We ran r2SCAN on tetragonal SnTiSe (P4/nmm, #129) and found that its Ti 3d PDOS at E_F (states/eV/Ti atom) is 0.92, its Sn 5s PDOS at E_F (states/eV/Sn atom) is 0.018, its Sn 5p PDOS at E_F (states/eV/Sn atom) is 0.086 and its Se 4p PDOS at E_F (states/eV/Se atom) is 0.047. When tetragonal ordered Mg2In2.5Al0.5 (P4/m, #83) is calculated with r2SCAN, the In 5s PDOS at E_F (states/eV/In atom) is 0.13, the In 5p PDOS at E_F (states/eV/In atom) is 0.37 and the Al 3p PDOS at E_F (states/eV/Al atom) is 0.39. When tetragonal CoFeYSi2 (I-4m2, #119) is calculated with r2SCAN, the Y 4d PDOS at E_F (states/eV/Y atom) is 0.43, the Fe 3d PDOS at E_F (states/eV/Fe atom) is 0.75, the Co 3d PDOS at E_F (states/eV/Co atom) is 0.41 and the Si 3p PDOS at E_F (states/eV/Si atom) is 0.13. When Sc5ZrAl3 (P63/mcm) is calculated with r2SCAN, the Sc 3d PDOS at E_F (states/eV/Sc atom) is 1.12, the Zr 4d PDOS at E_F (states/eV/Zr atom) is 0.70 and the Al 3p PDOS at E_F (states/eV/Al atom) is 0.21. When hexagonal Al3Co (P63/mmc, #194) is calculated with r2SCAN, the Co 3d PDOS at E_F (states/eV/Co atom) is 0.29 and the Al 3p PDOS at E_F (states/eV/Al atom) is 0.10. We ran r2SCAN on monoclinic Zn5Ba3 (C2/m, #12) and found that its Ba 5d PDOS at E_F (states/eV/Ba atom) is 0.88 and its Zn 3d PDOS at E_F (states/eV/Zn atom) is 0.006. We ran r2SCAN on monoclinic Al2MoTi2 (C2/m, #12) and found that its Ti 3d PDOS at E_F (states/eV/Ti atom) is 1.08, its Mo 4d PDOS at E_F (states/eV/Mo atom) is 0.46 and its Al 3p PDOS at E_F (states/eV/Al atom) is 0.18. When Dy2Co2Al (Immm) is calculated with r2SCAN, the Dy 5d PDOS at E_F (states/eV/Dy atom) is 0.56, the Co 3d PDOS at E_F (states/eV/Co atom) is 0.73 and the Al 3p PDOS at E_F (states/eV/Al atom) is 0.57. When monoclinic Al2Co2La2C (C2/m, #12) is calculated with r2SCAN, the La 5d PDOS at E_F (states/eV/La atom) is 0.49, the La 4f PDOS at E_F (states/eV/La atom) is 0.057, the Co 3d PDOS at E_F (states/eV/Co atom) is 0.48, the Al 3p PDOS at E_F (states/eV/Al atom) is 0.31 and the C 2p PDOS at E_F (states/eV/C atom) is 0.14. When monoclinic GaMg3Sr (P21/m, #11) is calculated with r2SCAN, the Sr 4d PDOS at E_F (states/eV/Sr atom) is 0.78, the Ga 4s PDOS at E_F (states/eV/Ga atom) is 0.025 and the Ga 4p PDOS at E_F (states/eV/Ga atom) is 0.68. When tetragonal Ni2La2Ca (P4/mbm, #127) is calculated with r2SCAN, the Ca 3d PDOS at E_F (states/eV/Ca atom) is 0.56, the La 5d PDOS at E_F (states/eV/La atom) is 1.17, the La 4f PDOS at E_F (states/eV/La atom) is 0.11 and the Ni 3d PDOS at E_F (states/eV/Ni atom) is 0.31. When orthorhombic La4As3S (Cmmm, #65) is calculated with r2SCAN+rVV10, the La 5d PDOS at E_F (states/eV/La atom) is 0.38, the La 4f PDOS at E_F (states/eV/La atom) is 0.055, the As 4s PDOS at E_F (states/eV/As atom) is 0.001, the As 4p PDOS at E_F (states/eV/As atom) is 0.064 and the S 3p PDOS at E_F (states/eV/S atom) is 0.035. We ran r2SCAN on tetragonal Ni4Y2GeP3 (P4mm, #99) and found that its Y 4d PDOS at E_F (states/eV/Y atom) is 0.37, its Ni 3d PDOS at E_F (states/eV/Ni atom) is 0.42, its Ge 4s PDOS at E_F (states/eV/Ge atom) is 0.027, its Ge 4p PDOS at E_F (states/eV/Ge atom) is 0.26 and its P 3p PDOS at E_F (states/eV/P atom) is 0.18. When Ca2Ir3Si5 (C2/c) is calculated with r2SCAN, the Ca 3d PDOS at E_F (states/eV/Ca atom) is 0.17, the Ir 5d PDOS at E_F (states/eV/Ir atom) is 0.18 and the Si 3p PDOS at E_F (states/eV/Si atom) is 0.17. We ran r2SCAN on orthorhombic Pt5CoV4 (Pmmm, #47) and found that its V 3d PDOS at E_F (states/eV/V atom) is 1.09, its Co 3d PDOS at E_F (states/eV/Co atom) is 0.68 and its Pt 5d PDOS at E_F (states/eV/Pt atom) is 0.23. When orthorhombic In6YCa5 (Immm, #71) is calculated with r2SCAN, the Ca 3d PDOS at E_F (states/eV/Ca atom) is 0.34, the Y 4d PDOS at E_F (states/eV/Y atom) is 0.74, the In 5s PDOS at E_F (states/eV/In atom) is 0.045 and the In 5p PDOS at E_F (states/eV/In atom) is 0.46. We ran r2SCAN+rVV10 on monoclinic Ca6As2N (P21/c, #14) and found that its Ca 3d PDOS at E_F (states/eV/Ca atom) is 0.058, its As 4s PDOS at E_F (states/eV/As atom) is 0.002, its As 4p PDOS at E_F (states/eV/As atom) is 0.021 and its N 2p PDOS at E_F (states/eV/N atom) is 0.010. When SrCa2MgNi (P4/mmm) is calculated with r2SCAN, the Sr 4d PDOS at E_F (states/eV/Sr atom) is 0.76, the Ca 3d PDOS at E_F (states/eV/Ca atom) is 0.37 and the Ni 3d PDOS at E_F (states/eV/Ni atom) is 0.31. When orthorhombic RhCrCuSe4 (Imma, #74) is calculated with r2SCAN, the Cu 3d PDOS at E_F (states/eV/Cu atom) is 0.35, the Cr 3d PDOS at E_F (states/eV/Cr atom) is 0.19, the Rh 4d PDOS at E_F (states/eV/Rh atom) is 0.47 and the Se 4p PDOS at E_F (states/eV/Se atom) is 0.47. When TiCuAs2 (P4/nmm) is calculated with r2SCAN, the Ti 3d PDOS at E_F (states/eV/Ti atom) is 1.34, the Cu 3d PDOS at E_F (states/eV/Cu atom) is 0.076, the As 4s PDOS at E_F (states/eV/As atom) is 0.030 and the As 4p PDOS at E_F (states/eV/As atom) is 0.14. When Mg3GaSn2 (C2/c) is calculated with r2SCAN, the Ga 4s PDOS at E_F (states/eV/Ga atom) is 0.11, the Ga 4p PDOS at E_F (states/eV/Ga atom) is 0.45, the Sn 5s PDOS at E_F (states/eV/Sn atom) is 0.073 and the Sn 5p PDOS at E_F (states/eV/Sn atom) is 0.48. We ran r2SCAN on orthorhombic Ga5Pt4Y2 (Fmmm, #69) and found that its Y 4d PDOS at E_F (states/eV/Y atom) is 0.30, its Pt 5d PDOS at E_F (states/eV/Pt atom) is 0.19, its Ga 4s PDOS at E_F (states/eV/Ga atom) is 0.025 and its Ga 4p PDOS at E_F (states/eV/Ga atom) is 0.21. When NbRhIrZn (F-43m) is calculated with r2SCAN, the Nb 4d PDOS at E_F (states/eV/Nb atom) is 0.77, the Rh 4d PDOS at E_F (states/eV/Rh atom) is 0.87, the Ir 5d PDOS at E_F (states/eV/Ir atom) is 0.58 and the Zn 3d PDOS at E_F (states/eV/Zn atom) is 0.007. We ran r2SCAN on Mg3ZrRh4 (P4/mmm) and found that its Zr 4d PDOS at E_F (states/eV/Zr atom) is 0.36 and its Rh 4d PDOS at E_F (states/eV/Rh atom) is 0.39.